{"compound": "ScCuGa2", "space_group": "No. 63", "system": "Au_Cu center, 1 in 8", "method": "PET-OMAD-S (machine-learned potential)", "substitution energy E_sub [eV]": -0.4}
{"compound": "Ti4Pt3NiGe4", "space_group": "No. 160", "system": "Pd_Ni center, 1 in 4", "method": "MACE-MPA-0 (machine-learned potential)", "substitution energy E_sub [eV]": -0.1}
{"compound": "Cd2ZnTe3", "space_group": "No. 9", "system": "I_Te center (site 2 of 3), 1 in 18", "method": "MS1", "remark": "doubtful: it includes the strain energy of another functional's geometry", "substitution energy E_sub [eV]": 1.0}
{"compound": "InGaPAs", "space_group": "No. 25", "system": "S_P center (next to 2 Ga and 2 In), 1 in 8", "method": "r²SCAN+D3(BJ)", "remark": "doubtful", "substitution energy E_sub [eV]": 0.2}
{"compound": "1T-vanadium diselenide", "system": "S_Se center, 1 in 18", "method": "r²SCAN+D3(BJ)", "remark": "doubtful: the cells may differ in a second way, such as a distortion that only some of them made, so their differences needn't come from the stated change", "substitution energy E_sub [eV]": -0.5}
{"compound": "Sr2Ir2InSi", "space_group": "No. 99", "system": "Hf_Sr center (9-fold site), 1 in 8", "method": "r²SCAN+SOC", "substitution energy E_sub [eV]": 0.5}
{"compound": "monoclinic silver carbonate", "system": "Si_C center, 1 in 6", "method": "DFT-PBEsol", "substitution energy E_sub [eV]": -3.0}
{"compound": "rhombohedral bismuth selenide", "system": "Pt_Bi center, 1 in 14", "method": "DFT (LDA)", "remark": "doubtful: it includes the strain energy of another functional's geometry", "substitution energy E_sub [eV]": 1.5}